CrCo$_7$Rh [Imm2] was studied in PBEsol (remark: doubtful), where its magnetic moment equals 0.82 μB/atom.
Mg$_2$ZnNiF$_8$ [P$\bar{1}$] was studied in r2SCAN, where its magnetic moment equals 0.17 μB/atom.
K$_2$MnI$_3$Cl$_3$ [Fmm2] was studied in LDA, where its magnetic moment equals 0.34 μB/atom.
Within r2SCAN, PtFe$_5$ [P$\bar{1}$] is found to have a magnetic moment of 2.41 μB/atom.
Within vdW-DF2, a (101) thin film of CoIn$_2$ (about 8 Å thick, with Fe for the outermost Co) is found to have a magnetic moment of 0.39 μB/atom.
ordered Hf$_{2.5}$Zr$_{0.5}$Co$_2$(110) surface [P4/mmm] (6.7 Å film) was studied in PBEsol, where its magnetic moment equals 0.02 μB/atom.
Within HISS, TbB$_{12}$(001) surface [Fm$\bar{3}$m] (7.4 Å film) is found to have a magnetic moment of 0.55 μB/atom.
Ba3Zn2NiO6 [C2] was studied in LDA+U, where its magnetic moment equals 0.17 μB/atom.